Computed values

pristine monoclinic ZrO₂(1̄11), surface Zr atom (bonded to 6 O, and to O of the adsorbate; 1.1 Å below the adsorbate-free surface's top heavy atom; one of 2 alike) beside the adsorbed product of the step MoO2Cl2 → MoO2Cl* + Cl*, coverage 0.75 per nm² by r²SCAN ΔSCF on r²SCAN+rVV10 geometries (remark: its lab check passed, but had no case like this; the product may have lower forms; less sure for a transition metal in a compound) => XPS chemical shift of Zr 3d5/2 from the substrate component -0.09 eV, Zr 3d5/2 BE shift from the substrate line (initial-state part only) -0.16 eV, Zr 3d5/2 core-level shift from the substrate line (final-state part only) 0.07 eV
CH₂C(ads) → CH₂(ads) + C(ads) on Rh(111) by harmonic transition-state theory on r²SCAN+rVV10//rev-vdW-DF2 (remark: the same calculation in rev-vdW-DF2 missed its lab check on barriers; the slab's lower magnetic state isn't used) => log10(k_f/s⁻¹) at 200 °C -2.9, log10(k_f/s⁻¹) at 300 °C -0.1, log10(k_f/s⁻¹) at 400 °C 1.9, log10 of the reverse reaction rate per site in s⁻¹ at unit coverages and 300 °C 1.8
gaseous SCl2, name: sulfur dichloride by ωB97M-V//ωB97X-D3(BJ) => cation energy change on optimisation from the neutral molecule's geometry -0.15 eV, change in anion energy upon geometry optimization from the neutral structure -1.69 eV
O_i defect in amorphous In-Ga-Zn oxide, cation ratio In:Ga:Zn = 2:3:1 by HSE06 (relaxed in HSE06) (remark: a learned potential made the glass; not checked against measurements, and a related check on crystals missed) => spread (1σ) of the 0/-2 defect transition level over sites 0.24 eV, spread (1σ) of the 0/-1 defect transition level over sites 0.36 eV, spread (1σ) of the -1/-2 defect transition level over sites 0.20 eV, standard deviation of ε(0/-2) − E_VBM across sites 0.24 eV, standard deviation of ε(0/-1) − E_VBM across sites 0.37 eV, standard deviation of ε(-1/-2) − E_VBM across sites 0.21 eV
Ge-O bond-breaking step in wet etching of GeO₂ (modeled by the Ge(OH)₂F-OGe(OH)₃ cluster) by liquid water, 3 further explicit waters, in pure water, associative path by ωB97M-V/C-PCM//B3LYP-D4 (remark: this method missed its lab check; in ωB97M-V/SMD it lies below a neighboring minimum, so is no barrier from that side) => ΔG of TS2 vs. separated reactants (H transfer, 25 °C) -2.5 kJ mol⁻¹
the reaction SiH3I* → SiH2I* + H* on Si-terminated C49-TiSi2(021) (axes a < c < b) by rev-vdW-DF2 (remark: this method missed its lab check; it probably has a faster way to split; further bonds break past the saddle) => reaction barrier measured from the adsorbed reactant 0.00 eV, transition-state level on the energy profile, with the gas-phase reactant as zero -0.39 eV
reaction CH₃OH* + Br* → CH₃O* + HBr* on the Mo(321) surface by r²SCAN+rVV10//rev-vdW-DF2 (remark: the same calculation in rev-vdW-DF2 missed its lab check) => activation barrier with respect to the separately adsorbed reactants 1.27 eV
a-Al₂O₃ with F coverage of 7.2 nm⁻², surface O atom (bonded to 2 Al, and to Si of the adsorbate; 2.1 Å below the adsorbate-free surface's top heavy atom) beside reacted SiF4 (split into F3Si (on Al, F and O) and F (on Al)), coverage 0.90 per nm² by HSE06 ΔSCF on r²SCAN+rVV10 geometries (remark: its lab check passed, but had no case like this; one small patch, and a learned potential made the glass; the surface is metastable, as it has a lower form; other products may be lower) => O 1s binding energy (referenced to the vacuum level of the adsorbate-free surface, calibrated to one measured line) 539.18 eV, XPS chemical shift of O 1s from the substrate component 1.46 eV
Si–O bond breaking in Si(OH)₃-OAl(OH)₂(H₂O) (a cluster representing aluminum silicate) via H₃O⁺-assisted hydrolysis in water, 3 further explicit waters, etchant at 1 mol/L, associative path by ωB97M-V/SMD//B3LYP-D4 (remark: this method missed its lab check; the change with temperature is unreliable; the metal has fewer neighbors than in many solids, so may react far more easily than its film; the metal may hold too few waters; forms with a further bridge, which can be much lower, were left out) => overall free-energy barrier ΔG‡ (80 °C, largest climb from the reactants or any earlier minimum) 78.4 kJ mol⁻¹, log10(k_Eyring/s⁻¹) per bond at 80 °C with 1 mol/L etchant 1.3, overall free-energy barrier ΔG‡ (160 °C, largest climb from the reactants or any earlier minimum) 95.0 kJ mol⁻¹, log10(k_Eyring/s⁻¹) per bond at 160 °C with 1 mol/L etchant 1.5
the gas-phase ligand exchange NbF5 + SiH(CH3)3 → NbHF4 + SiF(CH3)3 by r²SCAN-D4//ωB97X-D3(BJ) (remark: not checked against measurements) => ΔH of reaction at 298 K 16.5 kJ mol⁻¹
interstitial B at the Σ9 (221)[1-10] symmetric tilt grain boundary in CsCl-type NiAl, one solute atom per 0.74 nm² by RPBE (remark: not checked against measurements) => interstitial segregation energy from bulk NiAl at the lowest-energy segregation site (negative if exothermic) -1.66 eV
hexagonal ZnO (space group P6₃mc, no. 186), interstitial Cu at the I2 stacking fault on (0001), charge +1 by HSE06 on r²SCAN geometries (remark: not checked against measurements) => minimum segregation energy over sites in the planar fault, for the side of the polar fault on which the defect has the lower energy, negative if bound to the fault -0.221 eV
cubic HfSb (space group P2₁3, no. 198), r2SCAN structure by PBEsol + Boltzmann transport with a constant mean free path (remark: the same calculation in r2SCAN missed its lab check; the mean Hall coefficient's sign depends on the scattering that is assumed) => ordinary low-field Hall coefficient R_H at 295 K (negative for electrons) 0.856 ×10⁻¹⁰ m³/C
a single Cu adatom on Ru(10-10) by r²SCAN+rVV10 (remark: this method missed its lab check on metal adatoms; the slab's magnetism may be an artefact) => E_b of the adatom relative to the free atom (negative = bound) -3.990 eV
gaseous dmbd⁺, doublet, cation of: 2,3-dimethyl-1,3-butadiene by ωB97X-D3(BJ) => shortest C–H bond length 1.092 Å, maximum C–H bond length 1.102 Å, shortest C–C bond distance 1.390 Å, C-C bond length (max.) 1.498 Å
Si–Si bond scission by OH⁻ in water for the silicon model cluster SiH₂(OH)–Si(SiH₃)₃, 3 further explicit waters, etchant at 1 mol/L, associative path by ωB97M-V/SMD//B3LYP-D4 (remark: this method missed its lab check) => electronic energy of the product complex relative to the isolated reactants -162.5 kJ mol⁻¹
hexagonal AlN (space group P6₃mc, no. 186), Frank–Shockley partial, Burgers vector 1/6⟨2-203⟩, line along ⟨11-20⟩, fault plane (0001), lowest core structure found, dipole array with cores 16 Å apart by r²SCAN (remark: not checked against measurements) => minimum Al-N bond length at the Al core 1.82 Å, length of the most extended aluminum–nitrogen bond at the aluminum core 2.11 Å, Al-Al bond length at the Al core 2.55 Å
the reaction CH3O* → HCHO* + H* on Si-terminated NiSi2(111) by RPBE//rev-vdW-DF2 (remark: not checked against measurements) => ΔE_rxn (species adsorbed separately) 0.82 eV
reaction of H₂O₂ with Ge(OH)(GeH₃)₃ in water to give H₂O and Ge(OOH)(GeH₃)₃, undissociated molecules at 1 mol/L in pure water, no explicit solvent by r²SCAN-D4/SMD//B3LYP-D4 (remark: checked against only a few measurements) => ΔG_rxn at 25 °C -0.6 kJ mol⁻¹
P21/c monoclinic phase of ZrO₂ with Bi dopants at 12.5% of cation sites and charge-neutralizing O vacancies at 3.12% of sites, stress-free, one quasi-random Zr28Bi4O62 cell by LDA (remark: not checked against measurements; the monoclinic phase is strongly distorted) => relative energy with respect to the ferroelectric Pca2_1 phase -6.7 meV per formula unit
low-density amorphous InGaZnO₄ (5.24 g/cm³), O atom (bonded to 1 In, 1 Ga and 1 Zn; 3.55 Å from the defect) at an O vacancy (charge 0; the missing O was bonded to 1 In, 1 Ga and 1 Zn; nearest metals Ga at 1.5 Å, Zn at 1.7 Å, In at 2.3 Å, Zn at 3.0 Å and Zn at 3.2 Å) by HSE06 on r²SCAN geometries (remark: such values missed their lab check; a learned potential made the glass; the structure isn't a minimum in HSE06) => oxygen-17 quadrupolar coupling C_Q -4.07 MHz
gas-phase dissociative ionization e⁻ + BH(NEtMe) → B(NEtMe) + H⁺ + 2 e⁻ by CCSD(T)//ωB97X-D3(BJ) (remark: not checked against measurements) => E_th (thermochemical, 0 K) 16.50 eV
ionizing collision of an electron with a free SiF₂BrI molecule producing SiF₂I + Br⁺ + 2e by CCSD(T)//ωB97X-D3(BJ) (remark: not checked against measurements) => E_th (thermochemical, 0 K) 15.68 eV
bare Cu(111), reaction HfCl4 → HfCl3* + Cl* at a full inhibitor layer of pyrrole (bound by pyrrole → C4H4N* + ½ H2; 4.0 per nm²), 1.48 nm² cell, gas at 10 Pa by transition-state theory on r²SCAN+rVV10 (remark: not checked against measurements; an unconfirmed saddle; the inhibitors move aside, over an unknown barrier; the product can fall back, so it assumes a further step that takes 1 s; with estimated vibrations) => base-10 logarithm of the per-site net rate in s⁻¹ at 150 °C, assuming no competing reactions -0.3, base-10 logarithm of the per-site net rate in s⁻¹ at 250 °C, assuming no competing reactions -1.8, base-10 logarithm of the per-site net rate in s⁻¹ at 350 °C, assuming no competing reactions -3.4
Sb2 cluster adsorbed on the clean (1̄11) surface of monoclinic HfO₂, unreacted with the surface by r²SCAN+rVV10 (remark: this method missed its lab check; the heaped form may be barely stable, or a saddle) => energy of the heaped or upright form less the flat-lying form 0.93 eV
aqueous cleavage of the Si-O bond of Si(OPO(OH)2)(OSiH3)2-OSiH3 (a cluster model of SiO2) by water, 3 further explicit waters, in pure water, associative path by LC-ωPBE-D3(BJ)/SMD//B3LYP-D4 (remark: this method missed its lab check; the change with temperature is unreliable) => log10(k_Eyring/s⁻¹) per bond at 80 °C in pure water 3.1, log10(k_Eyring/s⁻¹) per bond at 160 °C in pure water 4.5
the aqueous oxidation of the Si-Ge bond of SiH2(GeH3)-GeH3 (a cluster model of SiGe) by H2O2 with NH3, 3 further explicit waters, etchant at 1 mol/L, its parts already together, multistep oxidation by ωB97M-V/C-PCM//B3LYP-D4 (remark: this method missed its lab check; ωB97M-V's barriers for Ge and SiGe are far above those from measured etch rates) => overall free-energy barrier ΔG‡ (25 °C, largest climb from the reactants or any earlier minimum) 97.9 kJ mol⁻¹, log10 of the reaction rate per bond in 1/s from the Eyring equation at 25 °C with the preassociated etchant complex at 1 M -4.4
zinc blende GeSi (space group F4̄3m, no. 216), niobium-on-germanium substitution (Nb_Ge), ordered model, charge -1, 2 unpaired electrons, no free-carrier scattering, 1e20 defects/cm³ by PBEsol (partly with r²SCAN force constants) + T-matrix and Boltzmann transport (remark: the same calculation in r2SCAN missed its lab check on dopants that give free carriers; leaves out scattering by the defect's spin or reorientation; from a small supercell, whose images affect the defect strongly; the real, disordered material conducts heat much less well) => average phonon-defect scattering rate at 0.5 THz due to force-constant changes only 0.060 ns⁻¹, average phonon-defect scattering rate at 1 THz due to force-constant changes only 1.1 ns⁻¹, average phonon-defect scattering rate at 1.5 THz due to force-constant changes only 7.5 ns⁻¹, average phonon-defect scattering rate at 2 THz due to force-constant changes only 100 ns⁻¹, average phonon-defect scattering rate at 3 THz due to force-constant changes only 89 ns⁻¹, average phonon-defect scattering rate at 4 THz due to force-constant changes only 72 ns⁻¹
SiMe3F adsorbed on α-quartz SiO2(0001) with 9.7 geminal silanols per nm², coverage 0.70 per nm², intact by r²SCAN+rVV10 => total Bader charge summed over the adsorbate atoms, net of nuclear charge 0.00 e, adsorbate-induced shift of the vacuum level -0.47 eV
gaseous Si(OMe)3(OAc), name: (acetato)trimethoxysilane by PBE0-D3(BJ)//ωB97X-D3(BJ) (remark: not checked against measurements) => VIE 9.80 eV, IE_ad 9.09 eV
gas-phase reaction Hf(CH3O)3Cp + SiH(OSiH3)3 → Hf(Si(OSiH3)3)(CH3O)2Cp + CH3OH, second reactant: a molecular model of a hydride; surface modeled: silica by transition-state theory with Eckart tunneling on ωB97M-V//ωB97X-D3(BJ) (remark: not checked against measurements) => log10 k at 100 °C (high-pressure limit, k in cm³ molecule⁻¹ s⁻¹) -38.5, log10 k at 200 °C (high-pressure limit, k in cm³ molecule⁻¹ s⁻¹) -33.9, log10 k at 300 °C (high-pressure limit, k in cm³ molecule⁻¹ s⁻¹) -30.9, log10 k at 400 °C (high-pressure limit, k in cm³ molecule⁻¹ s⁻¹) -28.7
ZrO₂ with the monoclinic P21/c structure and dual cation substitution by Lu (3.12%) and Nb (3.12%), stress-free, one quasi-random Zr30LuNbO64 cell by r²SCAN => ⟨ε^S⟩, static relative permittivity 20.4, smallest eigenvalue of the static ε_r tensor at zero strain change 16.6, intermediate principal value of the clamped static dielectric tensor 21.4, highest principal component of the static clamped-strain permittivity 23.2